HSE06 on r2SCAN geometries predicts that an O atom (bonded to 1 In and 2 Ga; 3.30 Å from the defect) at an O vacancy holding one H (charge +1; as H on metal; the missing O was bonded to 3 In and 1 Ga; nearest metals In at 2.2 Å, Ga at 2.3 Å, In at 2.3 Å, In at 2.7 Å and Ga at 3.6 Å) in amorphous InGaZnO4 (remark: such values missed their lab check; a learned potential made the glass) has a ¹⁷O C_Q of 5.12 MHz.